{"compound": "platinum palladium germanide (PtPd3Ge4)", "space_group": "Pm, No. 6", "method": "PBEsol", "volume [Å³ per atom]": 16}
{"compound": "intermetallic Ni3Pd3Sn2", "space_group": "P21/m, No. 11", "system": "[001]–[010] shear strain: +3%", "method": "r2SCAN", "DOS near EF (about ±0.4 eV) [states/eV per atom]": 0.658, "strain energy [meV/atom]": 2.516, "stress in shear [GPa]": 1.829}
{"compound": "Pt4Ni3", "space_group": "R3", "system": "spins ferromagnetic", "method": "rVV10", "volume [Å³ per atom]": 14}
{"compound": "PbFCl-type LaSF", "system": "-0.5% equibiaxial strain in (001)", "method": "PBEsol", "remark": "doubtful", "static dielectric constant": 17}